Formula & System & Theory & Remark & Hf 4f7/2 relative binding energy (substrate line set to zero) [eV] & Initial-state contribution to the Hf 4f7/2 core-level shift relative to the substrate peak [eV] & Hf 4f7/2 XPS shift due to final-state effects, measured from the substrate's own peak [eV] \\
\hline
amorphous HfO2 with 6.7 OH per nm² & surface Hf atom (bonded to 6 O, and to Br of the adsorbate; 3.1 Å below the adsorbate-free surface's top heavy atom) beside intact adsorbed SiBr4, coverage 0.84 per nm² & r2SCAN ΔSCF on r2SCAN+rVV10 geometries & its lab check passed, but had no case like this; one small patch, and a learned potential made the glass; at best metastable, as a reacted form is lower; less sure for a transition metal in a compound & 0.50 & 0.53 & -0.03 \\